First-principles data

compound	case	method	remark	ionization energy [eV]
SnSc2Te4	atomically thin sheet	HSE06	-	5.2
arsenic trichloride	atomically thin sheet	LDA	-	7.4
germanium disulfide	atomically thin sheet, +3% in-plane uniaxial strain perpendicular to the shortest lattice vector	WC	-	5.6
GeBiSbTe4	atomically thin sheet	r2SCAN	doubtful	5.1